Calculated properties

At the vdW-DF-cx level, a P-for-S substitution in ordered MoS$_{0.5}$Se$_{1.5}$ [P3m1] (1 in 4) (remark: doubtful: it includes the strain energy of another functional's geometry) shows a substitutional energy of 1.7 eV.